First-principles data

lonsdaleite Si / HSE06 hybrid DFT / calculated band gap: 0.99 eV; vs measured: optical gap = 1.2 eV (4H, single crystal)
K3VS2Se2 (Cmm2, #35) / HSE06 hybrid DFT / calculated smallest direct gap: 2.831 eV